transition-state theory on r2SCAN+rVV10 gives the reaction C2H3O2* + NH3 → AcOH + NH2* at a full inhibitor layer of acetic acid (bound by AcOH + OH* → C2H3O2* + H2O; 3.4 per nm²) on amorphous SiO2 surface with an OH density of 4.1 nm⁻² (in-plane cell area 1.45 nm², pressure of the gas 10 Pa) (remark: this method missed its lab check on layers' densities and losses; a higher saddle may lie on the way; one patch of a glass that a learned potential made; the slab has a lower form) a Arrhenius activation energy of the reaction from the adsorbed state (250 °C) of 0.71 eV, a log10 of the prefactor of the reaction from the adsorbed state in s⁻¹ (250 °C) of 11.0, a log10 of the rate constant of the reaction from the adsorbed state in s⁻¹ (250 °C) of 4.2, a log10 of the reverse rate constant in s⁻¹ (250 °C) of 8.3 and a log10 of the reaction probability per collision (250 °C) of -7.3.